Simulation summary

With r²SCAN+rVV10, we obtain for Fm-3m Rb2PtCl6(110) on F-43m AlP(110) an ideal work of separation (W_sep) of 0.56 J/m^2, a shortest nearest-neighbour distance across the interface of 2.14 angstrom and an interface dipole (ID) of 0.74 eV. Calculations on the interface of KNb0.5Ta0.5O3 with Sr0.5Ba0.5HfO3 on PbSnO3(001) with a dielectric-dependent hybrid + SOC (remark: this method failed a lab check: barrier for electrons) yield a conduction band step from KNb0.5Ta0.5O3 to Sr0.5Ba0.5HfO3 of 2.370 eV.